Task: estimate the PBE result for Al3 Ga1 N6 Sc2 (#8) (under biaxial strain of +2% in the (100) plane).
Answer: lattice constant a 9.465 Å, unit-cell edge length b 4.415 Å, length of lattice vector c 6.134 Å, density ρ 4.430 g/cc, ⟨dNN⟩ 2.081 Å and shortest Al nearest-neighbour distance 2.013 Å

Task: estimate the r²SCAN+D3(BJ) result for Mo3 S4 Se4 W1 (#156) (under biaxial strain of -1% in the (0001) plane).
Answer: lattice constant a 3.202 Å, length of lattice vector c 25.45 Å, density ρ 6.729 g/cc, ⟨dNN⟩ 2.449 Å, shortest Mo nearest-neighbour distance 2.400 Å and largest Mo–ligand distance in the first coordination shell 2.514 Å

Task: estimate the PBE result for C1 Mo1 N1 Ti1 (#156).
Answer: lattice constant a 2.935 Å, length of lattice vector c 11.05 Å, density ρ 6.841 g/cc and ⟨dNN⟩ 2.161 Å

Q: What does PBEsol give for O3-sodium chromite (#166) (remark: not the ground state)?
A: The lattice constant a is 2.986 Å, the length of lattice vector c is 15.78 Å, the density ρ is 4.375 g/cc, the ⟨dNN⟩ is 2.093 Å, the shortest Cr nearest-neighbour distance is 2.007 Å and the largest Cr–ligand distance in the first coordination shell is 2.007 Å.
In experiments on it, a = 2.96, c = 15.94 Å (O3).

Q: What does PBEsol give for Cd2SSe (P3m1) (+1% uniaxial strain along [11-20])?
A: The lattice constant a is 4.200 Å, the length of lattice vector c is 13.69 Å, the density ρ is 5.294 g/cc, the ⟨dNN⟩ is 2.558 Å, the shortest S nearest-neighbour distance is 2.522 Å and the largest S–ligand distance in the first coordination shell is 2.549 Å.

Task: estimate the r²SCAN result for C1 N3 Ti2 Zr2 (#166) (under biaxial strain of +0.75% in the (0001) plane).
Answer: lattice constant a 3.169 Å, length of lattice vector c 30.65 Å, density ρ 6.207 g/cc, ⟨dNN⟩ 2.220 Å, shortest C nearest-neighbour distance 2.177 Å and largest C–ligand distance in the first coordination shell 2.177 Å

Task: estimate the PBE result for NiAs-type manganese selenide.
Answer: lattice constant a 3.785 Å, length of lattice vector c 6.157 Å, density ρ 5.823 g/cc, ⟨dNN⟩ 2.673 Å, shortest Mn nearest-neighbour distance 2.673 Å and largest Mn–ligand distance in the first coordination shell 2.673 Å
In experiments on it, a = 3.87, c = 6.3 Å (NiAs type, powder, 4.2 K, neutron diffraction). In experiments on MnSe (cubic, Fm-3m), the density is 5.35 g/cm³.

Q: What does PBEsol give for ordered Sn0.75Ge0.25O2 (#65)?
A: The lattice constant a is 6.610 Å, the unit-cell edge length b is 6.637 Å, the length of lattice vector c is 6.268 Å, the density ρ is 6.724 g/cc and the ⟨dNN⟩ is 1.973 Å.

Q: What does r²SCAN give for AgTlTe2 (I-4m2)?
A: The lattice constant a is 3.582 Å, the length of lattice vector c is 18.69 Å, the density ρ is 7.860 g/cc and the ⟨dNN⟩ is 2.990 Å.
Experimentally, it has a = 3.92, c = 15.22 Å (298 K).

Q: What does r²SCAN give for Li3Fe3PdO8 (R-3m) (-1.6% biaxial strain in the (0001) plane)?
A: The lattice constant a is 5.833 Å, the length of lattice vector c is 14.64 Å, the density ρ is 4.883 g/cc, the ⟨dNN⟩ is 2.033 Å, the shortest Li nearest-neighbour distance is 2.133 Å and the largest Li–ligand distance in the first coordination shell is 2.134 Å.

Q: What does PBE give for Ge1 Ni2 Pd2 Si3 (#6)?
A: The lattice constant a is 5.476 Å, the unit-cell edge length b is 3.445 Å, the length of lattice vector c is 5.964 Å, the density ρ is 7.189 g/cc, the ⟨dNN⟩ is 2.358 Å and the β angle of the conventional unit cell is 90.43 deg.

Q: What does PBEsol give for Ca1 Mg1 Te2 (#156) (under biaxial strain of +1.2% in the (0001) plane)?
A: The lattice constant a is 4.796 Å, the length of lattice vector c is 7.717 Å, the density ρ is 3.452 g/cc, the ⟨dNN⟩ is 2.852 Å, the shortest Mg nearest-neighbour distance is 2.778 Å and the largest Mg–ligand distance in the first coordination shell is 2.875 Å.